First-principles data

| compound | symmetry | case | theory | work function [eV] |
|---|---|---|---|---|
| Au3 Ca2 Sr1(110) surface | P4/mmm, no. 123 | thickness t = 12.9 Å | MS1 | 2.70 |